First-principles data

formula & symmetry & system & functional & remark & mean electron mass [m_e] \\
\hline
cesium chlorostannate & P-3m1 & - & vdW-DF2 & - & 0.70 \\
boron monoselenide & Fmm2 & nanosheet, 1L & HSE06+D3 & doubtful & 0.28 \\
ordered WS₁.₅Te₀.₅ & C2/m & nanosheet, 2 ML & HISS & - & 0.39 \\
ZrSnS₄ & C2/c & nanosheet, 1L & r2SCAN+D3(BJ) & - & 0.53 \\
ordered Ba₀.₂₅Ca₀.₇₅Se & P4/mmm & - & rev-vdW-DF2 & - & 0.36 \\
Ga2TeS & C2/m & - & LDA & doubtful & 0.16 \\
PbGeI₄ & C2/m & nanosheet, 1L & LDA & - & 0.24 \\
CsHSe & R3m & - & PBEsol & - & 0.32 \\